1. reaction RhCp(CO)2* → Rh(cyclo[CCHCHCHCH])(CO)2* + H* on Rh(211) precovered with 1.7 (Cp) per nm², simulation cell of 1.78 nm² in the surface plane: harmonic transition-state theory on rev-vdW-DF2 (remark: this method missed its lab check on clean surfaces' barriers; the layer rearranges into a higher form than its reference, and a lower one may exist; the search may have missed a lower arrangement of the layer; the barrier may be too low, as DFT didn't follow the whole path; DFT didn't follow the whole path; the saddle is mainly another motion than the bond's breaking; may be too fast, as any rise to the separated fragments isn't counted) log10 of the reaction probability per collision from the gas (300 °C, if the layer doesn't block it) 0.0
2. aluminum nitride in No. 186, Na on Al's site at the threading edge (a-type) dislocation, Burgers vector 1/3⟨11-20⟩, line along [0001], glide plane (1-100), core structure: 4 ring, one defect per 10.0 Å of line: HSE06 on r²SCAN geometries (remark: the same calculation in r2SCAN missed its lab check in Si; the clean core has a lower form, which was corrected for) binding energy to the dislocation (positive if they attract, Fermi level 0.5 eV above the valence band) 2.95 eV, binding energy to the dislocation (positive if they attract, Fermi level 3.72 eV above the valence band) 2.96 eV
3. the transition state of the gas-phase protolysis Ni(CH2CHCH2)Cp + CH3CH(CH3)OH → Ni(CH3CH(CH3)O)Cp + CH3CHCH2, singlet path: ωB97X-D3(BJ) (remark: spin-contaminated) Ni-C distance (breaking bond) 2.06 Å, Ni-C Mayer bond order (breaking bond) 0.96, H-O distance (breaking bond) 1.25 Å, H-O Mayer bond order (breaking bond) 0.38, Ni-O distance (forming bond) 1.90 Å, Ni-O Mayer bond order (forming bond) 0.58
4. bare Si(100), with buckled dimers (p(2×2)), gain peak (mostly the symmetric N-C stretch of CH3 bonded to N) in the infrared difference spectrum (after less before, reacting groups only, field normal to the surface, 20 cm-1 line width) of the step SiMe3(NMe2) → SiMe3* + NMe2*, 1.2 nm² cell: r²SCAN+rVV10 (remark: not checked against measurements; the product may have lower forms) infrared intensity gained (per cell, as that of one line of the same height) 27 km/mol
5. transition state of the gas-phase ligand exchange Al(CH3CH(CH3)O)(CH3)2 + GeH4 → AlH(CH3CH(CH3)O)(CH3) + GeH3CH3, via the spin-singlet route: ωB97X-D3(BJ) Al-C distance (breaking bond) 2.09 Å, Al-C Mayer bond order (breaking bond) 0.66, Ge-H distance (breaking bond) 1.81 Å, Ge-H Mayer bond order (breaking bond) 0.39, Al-H distance (forming bond) 1.67 Å, Al-H Mayer bond order (forming bond) 0.49
6. Si–Si bond rupture in aqueous medium with HF₂⁻ as the etching species (silicon represented by the cluster Si(OH)₃–SiF₃), 3 additional explicit water molecules, 1 M etchant, associative mechanism: ωB97M-V/SMD//B3LYP-D4 (remark: this method missed its lab check; the change with temperature is unreliable) Gibbs energy barrier at 80 °C (largest rise from the reactants or any minimum reached first) 36.0 kJ/mol, log10 of the Eyring rate per bond in s⁻¹ (80 °C, 1 mol/L of etchant) 7.5
7. reaction Ru(dmpd)2* → Ru(CH3C(CH)CHC(CH2)CH3)(dmpd)* + H* on Ru(0001) precovered with 10.1 H per nm², 1.59 nm² cell, dmpd: 2,4-dimethylpentadienyl: RPBE//rev-vdW-DF2 (remark: the search may have missed a lower arrangement of the layer; the reactant is unbound in this method, so this means little) activation barrier from the adsorbed reactant 0.47 eV
8. a-GaZnO (Ga:Zn = 1:1), O atom (bonded to 2 Ga and 1 Zn; 3.39 Å from the defect) at interstitial H (charge -1; as a hydroxyl; nearest metals Zn at 2.5 Å, Zn at 2.6 Å, Zn at 3.0 Å, Ga at 3.0 Å and Zn at 3.2 Å): DFT (r2SCAN) (remark: such values missed their lab check; a learned potential made the glass; metals trap two of the electrons) quadrupole coupling C_Q of ¹⁷O 4.88 MHz, field-gradient asymmetry η 0.28
9. amorphous In-Ga-Zn-O (In:Ga:Zn = 1:4:1), 102 O atoms, pristine structure from quench run 6: r²SCAN with semicore states (remark: such values missed their lab check; a learned potential made the glass) mean size of the quadrupole coupling C_Q of ¹⁷O (over all) 4.88 MHz, mean size of the quadrupole coupling C_Q of ¹⁷O (over the 86 bonded to 3 metals) 5.18 MHz, mean size of the quadrupole coupling C_Q of ¹⁷O (over the 14 bonded to 4 metals) 2.97 MHz
10. gaseous SbMe3, name: trimethylantimony: G0W0@ωB97X-D3(BJ)//ωB97X-D3(BJ) (remark: not checked against measurements) binding energy of occupied level 2 (counted from the highest, with levels of like energy grouped) 10.6 eV, binding energy of occupied level 3 (counted from the highest, with levels of like energy grouped) 13.8 eV, binding energy of occupied level 4 (counted from the highest, with levels of like energy grouped) 14.3 eV, binding energy of occupied level 5 (counted from the highest, with levels of like energy grouped) 14.6 eV, binding energy of occupied level 6 (counted from the highest, with levels of like energy grouped) 16.4 eV, binding energy of occupied level 7 (counted from the highest, with levels of like energy grouped) 21.9 eV
11. ZrSiO₄ in non-crystalline form, one Kr atom, at one cell's bottleneck, in a ring of 2 Zr, 4 Si and 6 O atoms, centred 1.66 Å from the nearest atom of the undisturbed glass, closest contact Kr to O 2.57 Å: rev-vdW-DF2 on r²SCAN+rVV10 geometries (remark: not checked against measurements; a learned potential made the glass; bonds of the glass change) barrier to permeation (highest point of the easiest path through the glass, relative to the free gas) 4.13 eV, barrier to diffusion (highest point of the easiest path through the glass, relative to the lowest site) 3.15 eV
12. hydroxylated rutile SnO2(110), with 4.7 terminal OH and 4.7 bridging OH per nm², ordered monolayer of the silanetriol C18H40O3Si (O-H* + R-Si(OH)3 → O-Si(OH)2R* + H2O, R = octadecyl), 4.66 molecules per nm², 2 per cell: rev-vdW-DF2 (remark: not checked against measurements; sensitive to the slab's thickness; the silanes aren't cross-linked) reaction energy per molecule (from the uncoated surface and the gas, negative if favourable) -1.64 eV, reaction energy per area (from the uncoated surface and the gas, negative if favourable) -7.7 eV/nm²
13. V_O near the SiO₂/Si₀.₇₅Ge₀.₂₅(001) interface, Si₀.₇₅Ge₀.₂₅ strained to Si, 2.0 Å into the amorphous SiO2 from interface 1, total charge 0, reaction: Si-Si + HCl → Si-Cl + H-Si: DFT (r2SCAN) (remark: one path at one site in one model; may include a change elsewhere in the stack; only H's modes are counted; not checked against measurements) zero-point correction to the forward barrier (with hydrogen) -0.084 eV, zero-point correction to the forward barrier (with deuterium) -0.059 eV, zero-point correction to the reverse barrier (with hydrogen) -0.108 eV, zero-point correction to the reverse barrier (with deuterium) -0.077 eV, zero-point correction to the reaction energy (with hydrogen) 0.025 eV, zero-point correction to the reaction energy (with deuterium) 0.017 eV
14. θ-Al2O3 in C2/m, Hf on Al's site next to a vacancy of Al, in its lowest form at each charge: hybrid DFT (HSE06) (remark: the supercell may bias an open shell's anisotropy; not checked against measurements) lowest principal value of the elastic dipole (positive if it expands the crystal) (charge -1, Fermi level at the valence band top) -4.1 eV, middle principal value of the elastic dipole (positive if it expands the crystal) (charge -1, Fermi level at the valence band top) 13.8 eV, highest principal value of the elastic dipole (positive if it expands the crystal) (charge -1, Fermi level at the valence band top) 20.1 eV
15. amorphous In-Ga-Zn-O (In:Ga:Zn = 5:1:3), Zn atom (bonded to 4 O and 1 H; to 4 O without the defect; 1.77 Å from the defect) at an O vacancy holding one H (charge -1; as H on metal; the missing O was bonded to 2 In and 2 Zn; nearest metals Zn at 1.7 Å, Zn at 2.0 Å, In at 2.3 Å, In at 2.4 Å and Ga at 3.5 Å): DFT (r2SCAN) (remark: not checked against measurements; a learned potential made the glass; it may ionize in a larger cell; metals trap two of the electrons, and in HSE06 such forms are almost never as stable as charge +1; without the cell's charged background, about 0.2 eV higher per unit of positive charge; with the core hole its sign may differ) initial-state Zn 1s binding-energy shift (relative to its element's mean in the defect-free film) 0.63 eV, initial-state Zn 1s binding-energy shift (relative to the same atom without the defect) 0.42 eV
16. the reaction CCHCO* → CCHC* + O* on Ir(100): optB88-vdW//rev-vdW-DF2 (remark: the same calculation in rev-vdW-DF2 missed its lab check) activation barrier from the adsorbed reactant 1.27 eV
17. OH-terminated α-cristobalite SiO₂(101) with 4.9 OH nm⁻² as single silanols, reaction O-Ta(NtBu)(NEtMe)2* + H2O → O-Ta(NtBu)(NEtMe)(OH)* + HNEtMe (co-reactant's ligand exchange; following O-H* + Ta(NtBu)(NEtMe)3 → O-Ta(NtBu)(NEtMe)2* + HNEtMe; the grafted Ta is bonded to one O of the surface), periodic cell with a 1.63 nm² cross section: r²SCAN+rVV10 (remark: this method missed its lab check on barriers; a higher saddle may lie on the way; a lower path may exist; the reference surface relaxed to a lower form) activation barrier (from the adsorbed state) 0.46 eV, transition-state energy (relative to the separated reactants) -0.28 eV, reverse barrier (from the adsorbed products) 0.50 eV
18. gaseous (CF3)2CO, name: hexafluoroacetone: binary-encounter-Bethe (BEB) theory on G0W0 levels//ωB97X-D3(BJ) (remark: not checked against measurements) total electron-impact ionization cross section at 15 eV 0.137 Å², total electron-impact ionization cross section at 20 eV 1.26 Å², total electron-impact ionization cross section at 30 eV 4.84 Å², total electron-impact ionization cross section at 50 eV 9.25 Å², total electron-impact ionization cross section at 70 eV 11.2 Å², total electron-impact ionization cross section at 100 eV 12.3 Å²
19. product complex for the gas-phase protonolysis reaction HfH(CH₃O)₃ + H₂ → HfH₂(CH₃O)₂ + CH₃OH, S = 0: PBE0-D3(BJ)//ωB97X-D3(BJ) (remark: not checked against measurements) enthalpy at 298 K relative to the separated reactants 106.1 kJ/mol
20. a-GaZnO (Ga:Zn = 5:1), Ga atom (bonded to 4 O; 2.42 Å from the defect) at interstitial H (charge -1; as a hydroxyl; nearest metals Ga at 2.3 Å, Ga at 2.4 Å, Ga at 2.6 Å, Zn at 2.7 Å and Ga at 3.1 Å): DFT (r2SCAN) (remark: not checked against measurements; a learned potential made the glass; metals trap two of the electrons; without the cell's charged background, about 0.2 eV higher per unit of positive charge; with the core hole its sign may differ) initial-state Ga 1s binding-energy shift (relative to its element's mean in the defect-free film) 0.01 eV, initial-state Ga 1s binding-energy shift (relative to the same atom without the defect) -0.22 eV
21. Ga on As's site near the interface of pseudomorphic In0.5Ga0.5As on InP(001), 6.7 Å into the In0.5Ga0.5As from interface 1, at a site bonded to 2 Ga + 2 In: hybrid DFT (HSE06) (remark: one site in one model) net spin moment (charge state 0) 0.00 μB, length of the Ga atom's shortest bond, to Ga (charge state 0) 2.421 Å, intrinsic atomic orbital (IAO) charge of the Ga atom (charge state 0) -0.17 e
22. ZnTe in F-43m, Sn on Zn's site, net spin 0 μB at charge +2 and 1 μB at charge +1: DD-r²SCAN (remark: such values missed their lab check) relaxation energy (charge +2, from the geometry of charge +1) 0.32 eV, Huang Rhys factor (charge +2, from the geometry of charge +1) 20, effective phonon energy (charge +2, along the +2/+1 configuration coordinate) 15 meV, relaxation energy (charge +1, from the geometry of charge +2) 0.35 eV, Huang Rhys factor (charge +1, from the geometry of charge +2) 22, effective phonon energy (charge +1, along the +2/+1 configuration coordinate) 15 meV
23. CdTe:Al (F-43m, N_Al = 2.3×10²⁰ cm⁻³, 1.56% of Cd sites), regular array of uncharged dopant atoms, r2SCAN+rVV10-optimized cell of the undoped host, spin-orbit effects omitted: DFT (r2SCAN) (remark: not checked against measurements) dopant scattering potential for electrons (rms matrix element times cell volume, between states 0.42 Å⁻¹ apart and 0.82 eV from the band edge) 160 eV Å³
24. clean β-Si₃N₄(0001) surface, C atom (in C5H16NSi2; bonded to 3 H and Si; one of 5 alike) of reacted SiMe3(NHSiMe3) (split into C5H16NSi2 (on N and Si) and CH3 (on Si)), at a coverage of 0.67/nm²: r²SCAN ΔSCF on r²SCAN+rVV10 geometries (remark: its lab check passed, but had no case like this; the surface is metastable, as it has a lower form; other products may be lower) core-level C 1s binding energy (from the vacuum level of the adsorbate-free surface, calibrated to one measured line) 289.94 eV